| Formula | Space group | System | Functional | Remark | Result |
|---|---|---|---|---|---|
| α-Al2O3 | R-3c | C on Al's site next to La on Al's site, charge +2, spin 1/2, about C1 symmetry, nucleus: O with 4 Al at 1.85 to 1.98 Å, 4.83 Å from the atom with the most spin | r2SCAN on HSE06 geometries | - | ¹⁷O quadrupolar coupling constant C_Q 2.05 MHz; site spin magnetisation (Voronoi-cell integration) 0.021 electrons |
| monoclinic hafnium(IV) oxide | P2_1/c | complex formed by Lu at the Hf position and Nb at the Hf position, charge -1, spin 1/2, about C1 symmetry, nucleus: O with 1 Nb at 2.02 Å and 2 Hf at 2.07 to 2.12 Å, 2.02 Å from the atom with the most spin | DD-PBE0 on HSE06 geometries | the sign means little, as η is near 1 | ¹⁷O quadrupolar coupling constant C_Q -1.52 MHz |
| m-zirconium(IV) oxide | - | complex formed by Al at the Zr position and Cl at the O position, charge +1, spin 1/2, on the O site with 3 Zr at a mean 2.09 Å, about C1 symmetry, nucleus: O with 1 Al at 1.97 Å and 3 Zr at 2.18 to 2.60 Å, 2.65 Å from the atom with the most spin | PBEsol on HSE06 geometries | this charge is never the stable one; the sign means little, as η is near 1 | ¹⁷O quadrupolar coupling constant C_Q 1.51 MHz |
| anatase titanium(IV) oxide | I4_1/amd | complex formed by Mg at the Ti position and interstitial H, charge 0, spin 1/2, about Cs symmetry, nucleus: O with 2 Ti at 2.06 Å and 1 Mg at 2.18 Å, with the most spin | r2SCAN on HSE06 geometries | this charge is never the stable one | ¹⁷O quadrupolar coupling constant C_Q -13.8 MHz; site spin magnetisation (Voronoi-cell integration) 0.839 electrons |
| periclase (magnesium monoxide) | - | complex formed by F at the O position and Sc at the Mg position, charge 0, spin 1, about Cs symmetry, nucleus: O with 6 Mg at 2.10 to 2.13 Å, 4.56 Å from the atom with the most spin, mean of 2 alike | r2SCAN on HSE06 geometries | the ground state is unsure | ¹⁷O quadrupolar coupling constant C_Q 0.36 MHz; site spin magnetisation (Voronoi-cell integration) 0.010 electrons |
| hafnium(IV) silicate | I4_1/amd | Fe at the Hf position, charge -1, spin 5/2, about D2d symmetry, nucleus: O with 1 Si at 1.61 Å, 1 Hf at 2.06 Å and 1 Fe at 2.32 Å, 2.32 Å from the atom with the most spin, mean of 4 alike | r2SCAN on HSE06 geometries | - | ¹⁷O quadrupolar coupling constant C_Q -2.65 MHz; site spin magnetisation (Voronoi-cell integration) 0.072 electrons |
| hafnium zirconate | Pc | complex formed by N at the O position and Sr at the Hf position, polar orthorhombic phase, Hf and Zr in alternate (001) planes, charge 0, spin 1/2, on the O site with 2 Hf and 1 Zr at a mean 2.11 Å, about C1 symmetry, nucleus: O with 1 N at 1.38 Å, 2 Zr at 2.26 to 2.35 Å and 2 Hf at 2.37 to 2.64 Å, 1.38 Å from the atom with the most spin | r2SCAN on HSE06 geometries | - | ¹⁷O quadrupolar coupling constant C_Q -11.5 MHz; site spin magnetisation (Voronoi-cell integration) 0.150 electrons |
| rutile tin(IV) oxide | P4_2/mnm | Cr at the Sn position, charge -1, spin 3/2, about D2h symmetry, nucleus: O with 3 Sn at 2.06 Å, 3.81 Å from the atom with the most spin, mean of 4 alike | r2SCAN on HSE06 geometries | - | ¹⁷O quadrupolar coupling constant C_Q 6.24 MHz; site spin magnetisation (Voronoi-cell integration) 0.003 electrons |